{"compound": "cubic STO", "space_group": "No. 221", "system": "Ca replacing Sr (CaSr)", "method": "DFT-HSE06", "dNN(Ca–O) at q = +2 [angstrom]": 2.33, "Ca dopant offset from the lattice site at q = +2 [angstrom]": 0.30, "dNN(Ca–O) at q = 0 [angstrom]": 2.53, "Ca dopant offset from the lattice site at q = 0 [angstrom]": 0.08}
{"compound": "all-amorphous Al2O3-on-In3GaZn2O8 stack", "system": "Ga atom (bonded to 4 O at 1.78 to 1.92 Å; 2.6 Å from the defect's centre; 0.9 Å into the amorphous In3GaZn2O8 from the interface) at an O vacancy with added H (charge +3; 0.9 Å into the amorphous In3GaZn2O8 from the interface) in a stack", "method": "HSE06 ΔSCF", "remark": "atoms' shifts narrowly missed their lab check; one small model of the interface; includes a wider rearrangement of the stack; atoms move off their sites; the passivant doesn't stay bonded at the defect", "core-level shift (CLS) of Ga 2p from its mean binding energy inside the pristine (defect-free) amorphous In3GaZn2O8 [eV]": 0.49}
{"compound": "fluorine-passivated α-Al2O3(0001) with 10.2 fluorine atoms per nm²", "system": "reaction Al(OCH3)* + 2 F* → Al vacancy + AlF2(OCH3)(g) at a top Al atom (originally bonded to 3 F and 3 O), in a rebuilt form of the surface, 1.37 nm² cell", "method": "ωB97M-V//r2SCAN+rVV10", "remark": "not checked against measurements; the surface has many rebuilt forms, and lower ones may exist", "E_des(etch product) [eV]": 5.70}
{"compound": "hexagonal gallium(III) nitride", "system": "Cd–F defect pair (CdGa–FN), charge 0, spin 1/2, about C1 symmetry, nucleus: Cd with 3 N at 2.15 to 2.18 Å and 1 F at 2.36 Å, part of the defect, 3.13 Å from the atom with the most spin", "method": "PBEsol on HSE06 geometries", "remark": "this charge is never the stable one; the isotropic part lacks core polarization", "¹¹¹Cd isotropic hyperfine coupling constant [MHz]": -594, "axial part (A∥ − a_iso)/2 of the cadmium-111 hyperfine interaction [MHz]": -31.3}
{"compound": "grain boundary diffusion of Ca along the Σ5 (210)[001] symmetric tilt grain boundary in fcc Rh", "method": "DFT-r2SCAN", "remark": "this method missed its lab check", "[001] diffusion activation energy, migration plus any defect formation [eV]": 2.80, "[1-20] diffusion activation energy, migration plus any defect formation [eV]": 3.22}
{"compound": "an intermediate of the gas-phase ligand exchange HfHI3 + BH3 → HfH2I2 + BH2I", "system": "singlet, with both the old and the new bonds", "method": "ωB97X-D3(BJ)", "molar entropy at 298 K and 1 bar referenced to the isolated reactants [J/(mol K)]": -150.2, "r(Hf–B) for the extra bond linking the two reactants [angstrom]": 2.41, "Mayer bond order of the extra hafnium–boron bond connecting the two reactant fragments": 0.37, "r(Hf–H) for the extra bond linking the two reactants [angstrom]": 2.15, "Mayer bond order of the extra hafnium–hydrogen bond connecting the two reactant fragments": 0.24, "net Hirshfeld charge on the first reactant moiety [e]": 0.12}
{"compound": "bilayer of GaSe-type GaInS2 (S-In-Ga-S from the bottom) on PtSe2 in AbC BaaB stacking", "system": "sites lettered from the bottom, anions in capitals, strained to a common lattice", "method": "rev-vdW-DF2 with spin-orbit coupling", "remark": "not checked against measurements", "vacuum-aligned VBM (upper-side vacuum as zero, at 0.28 of the Γ-to-K path) [eV]": -5.348, "layer 1 character of the valence-band maximum (bottom layer = 1) [%]": 85, "layer 2 character of the valence-band maximum (bottom layer = 1) [%]": 15, "zone-center conduction-band minimum (CBM) measured from the upper-surface vacuum level [eV]": -4.391, "fraction of the CBM state localized on layer 1 from the bottom [%]": 7, "fraction of the CBM state localized on layer 2 from the bottom [%]": 93}
{"compound": "a-In2O3", "system": "O atom (neighbours In at 2.11 Å (which has 5 O), In at 2.14 Å (6 O), In at 2.18 Å (5 O); 3.76 Å from the defect) at an O vacancy with one H 2.5 Å away (charge -1; as H on metal; the missing O was bonded to 3 In; the metals nearest to the vacant site are In at 1.7 Å, In at 2.0 Å, In at 2.5 Å, In at 3.3 Å and In at 4.0 Å)", "method": "DFT-r2SCAN", "remark": "such values missed their lab check; a learned potential made the glass; it may ionize in a larger cell; metals trap two of the electrons, and in HSE06 such forms are almost never as stable as charge +1", "¹⁷O quadrupolar coupling constant C_Q [MHz]": 4.85, "electric-field-gradient (EFG) asymmetry η": 0.53}
{"compound": "amorphous In-Zn mixed oxide with a molar In-to-Zn ratio of 1:3", "system": "O atom (bonded to 1 In and 3 Zn; 2.81 Å from the defect) at an O vacancy with one H 3.0 Å away (charge -1; as H on metal; the missing O was bonded to 1 In and 3 Zn; the metals nearest to the vacant site are Zn at 1.4 Å, Zn at 1.5 Å, In at 2.1 Å, Zn at 2.5 Å and Zn at 3.2 Å)", "method": "HSE06 on r2SCAN geometries", "remark": "such values missed their lab check; a learned potential made the glass; it may ionize in a larger cell; metals trap two of the electrons, and in HSE06 such forms are almost never as stable as charge +1", "¹⁷O quadrupolar coupling constant C_Q [MHz]": -3.71}
{"compound": "monoclinic HfO2(001) on amorphous SiO2", "system": "Si atom (bonded to 1 H at 1.46 Å and 3 O at 1.60 to 1.64 Å; bonded to the added H; 1.8 Å into the amorphous SiO2 from the interface) at interstitial H (charge -1; 3.1 Å into the amorphous SiO2 from the interface) in a stack", "method": "r2SCAN ΔSCF on HSE06 geometries", "remark": "atoms' shifts narrowly missed their lab check; one small model of the interface; the frozen core made Si's shifts 12% too large in test molecules", "core-level shift (CLS) of Si 2p from its mean binding energy inside the pristine (defect-free) amorphous SiO2 [eV]": -1.28}
{"compound": "Al,W-codoped polar orthorhombic HfO2 (Pca2₁) with 6.25% Al and 3.12% W on the cation sites", "system": "stress-free, one quasi-random Hf29Al2WO64 cell, uniform polarization reversal with the polar and spacer layers swapping roles", "method": "r2SCAN+rVV10", "average displacement of the anions with respect to the cations [angstrom]": 0.485, "effective charge of an anion over its travel [e]": -1.93}
{"compound": "CF2 adsorbed on α-cristobalite SiO2(101) with 4.9 Cl per nm²", "system": "coverage 0.61 per nm², intact", "method": "HSE06-D3//r2SCAN+rVV10", "remark": "not checked against measurements; at best metastable, as a reacted form is lower in r2SCAN+rVV10", "adsorbate binding energy Eb (more negative = stronger binding) [eV]": -0.18}